When ZnIn2SnO6 in R-3 is calculated with GGA-PBEsol, the volume per atom is 12.4 Å3/atom.
When rhombohedral ordered Sr0.5Ca0.5SO4 in R-3 is calculated with r²SCAN, the volume per atom is 12.9 Å3/atom.
When tetragonal LiCd2InS4 in I-42m is calculated with r²SCAN, the formation energy from the elements is -0.99 eV atom⁻¹.
We ran GGA-PBEsol on tetragonal ordered Sn0.5Ge0.5S2 in P-42c (remark: doubtful) and found that its direction-averaged optical dielectric constant is 6.372, its orientation-averaged phonon thermal conductivity at room temperature is 1.799 W/m·K, its lattice thermal conductivity κ_⊥ (normal to c) at room temperature is 1.577 W/m·K, its lattice thermal conductivity parallel to c (300 K) is 2.242 W/m·K, its isotropic average of the lattice thermal conductivity tensor at room temperature in the absence of isotopic disorder is 1.820 W/m·K and its static refractive index n(0) averaged over directions is 2.524.
When rhombohedral LaPdCuZn in R3m (-3.6% isotropic strain within the (11-20) plane) is calculated with HISS (remark: doubtful), the energy difference ΔE with respect to the unstrained lattice is 22.59 meV per atom.
When triclinic HgIn2SeTe3 in P1 is calculated with HSE, the calculated energy band gap is 1.29 eV.
We ran GGA-PBEsol on delafossite YCuO2 in R-3m (remark: without LO-TO splitting) and found that its highest optical phonon frequency at Γ is 674 cm-1.
When TaRuNiCu in Pmmm (-2.4% biaxial strain in the (001) plane) is calculated with GGA-PBEsol (remark: without LO-TO splitting), the highest optical phonon frequency at Γ is 264 cm-1.